DFT results

Calculations on TiO2(B) (C2/m) (+3.6% uniaxial strain along [010], other dimensions held) with DFT (PBE) yield an average distance from each atom to its closest neighbor of 1.890 Å, a d_min(O–first shell) of 1.785 Å and a maximum distance from O to its first-shell neighbors of 2.157 Å.